First-principles data

[optPBE-vdW] SrLaAg10 (Pmmm, no. 47), Au substitutional on Ag (Au_Ag) (site 2 of 5), 1 in 20: density of states within about 0.4 eV of the Fermi level = 0.512 states/eV per atom
[GGA-PBEsol] Cu3Au-type Pt3In(1 1 1) slab, 4.6 Å film (remark: doubtful): density of states within about 0.2 eV of the Fermi level = 1.034 states/eV per atom
[HISS] YSc3Al2N6 (P2/m, no. 10), neutral Sc monovacancy (V_Sc) (site 2 of 2), 24-atom cell (remark: doubtful): net spin moment of the cell = 3 μB
[rMS-RPBEl] Pt8Ag(10-10) slab (P-31m, no. 162), 8.3 Å film: work function = 5.15 eV
[r²SCAN] Y3Ag2Si4 (C2/m): density of states within about 0.4 eV of the Fermi level = 0.343 states/eV per atom
[r²SCAN] MnNiSe2 (P-3m1) (remark: doubtful): density of states within about 0.2 eV of the Fermi level = 0.483 states/eV per atom
[GGA-PBEsol] SrCaAg (P-1, no. 2): density of states within about 0.4 eV of the Fermi level = 0.813 states/eV per atom
[HISS] Ti5Se4 (I4/m, no. 87), Cl substitutional on Se (Cl_Se), 1 in 12: density of states within about 0.4 eV of the Fermi level = 0.458 states/eV per atom
[r²SCAN+D3(BJ)-ATM+SOC] TaRh2 (Cmcm), (001) surface, 9.7 Å film: density of states within about 0.2 eV of the Fermi level = 0.659 states/eV per atom
[MACE-MPA-0 (machine-learned potential)] ScInAl2N4 (P3m1, no. 156), neutral In antisite on the Sc site (In_Sc) (site 2 of 2), 48-atom cell, from the pure elements: defect formation energy = 3.46 eV
[OFR2] Fe3Si (Fm-3m), W substituting for Fe (next to 4 Fe and 4 Si), 1 in 24: density of states within about 0.4 eV of the Fermi level = 0.813 states/eV per atom, spin polarisation near the Fermi level = -10.31 %, net spin moment of the cell = 41.77 μB, largest spin moment on one atom = 2.550 μB
[HISS] Li2BaSrSb2(11-20) slab (P-3m1, no. 164), 4.8 Å film: computed smallest direct gap = 1.384 eV
[MACE-MPA-0 (machine-learned potential)] CrAl12 (Im-3, no. 204): longitudinal speed of sound in a polycrystal = 6.753 km/s, transverse speed of sound in a polycrystal = 3.706 km/s, elastic Debye temperature = 487.6 K
[HSE06] Fe6MnCo2 (R-3, no. 148) (remark: doubtful): volume = 12.6 Å³ per atom
[GGA-PBEsol] La5Sn3Cl (P6_3/mcm, no. 193), neutral Sn monovacancy (V_Sn), 36-atom cell (remark: doubtful: the average over energy may be far from the value at the Fermi level itself, and can even change the other way): density of states within about 0.4 eV of the Fermi level = 0.908 states/eV per atom
[GGA-PBEsol] VPd3 (Pm-3m), Cd substituting for Pd, 1 in 24 (remark: not the ground state): density of states within about 0.4 eV of the Fermi level = 0.986 states/eV per atom, spin polarisation near the Fermi level = 79.84 %, largest spin moment on one atom = 1.476 μB
[rVV10] UCu4Al8 (I4/mmm, no. 139): density of states within about 0.4 eV of the Fermi level = 0.622 states/eV per atom, spin polarisation near the Fermi level = 42.97 %, largest spin moment on one atom = 2.132 μB
[optB88-vdW] Sc2NO (R-3m, no. 166), Zr substitutional on Sc (Zr_Sc), 1 in 26: density of states within about 0.4 eV of the Fermi level = 0.272 states/eV per atom
[r²SCAN] PdNiGeSi(1 0 0) slab (Pmn2_1, no. 31), 6.7 Å film: surface energy = 1.43 J/m²
[GGA-PBEsol] Zn2Sn2PBi3 (C2, no. 5): volume = 30.6 Å³ per atom
[r²SCAN] Ti2FeCoSb2 (P-4m2, no. 115), neutral Fe antisite on the Sb site (Fe_Sb), 24-atom cell (remark: doubtful): density of states within about 0.4 eV of the Fermi level = 0.408 states/eV per atom, spin polarisation near the Fermi level = -27.33 %, net spin moment of the cell = 6.417 μB, largest spin moment on one atom = 3.080 μB
[N12] orthorhombic MnNiGe(0 1 0) slab (Pnma, no. 62), 7.3 Å film: work function = 4.24 eV
[GGA-PBEsol] Ti3AlC (Cmcm, no. 63), Si substitutional on C (Si_C), 1 in 6: density of states within about 0.4 eV of the Fermi level = 0.692 states/eV per atom
[SOGGA] Sc2Sb(1 0 1) slab (P4/nmm, no. 129), 11.0 Å film (remark: doubtful: it includes the strain energy of another functional's geometry): surface energy = 1.62 J/m²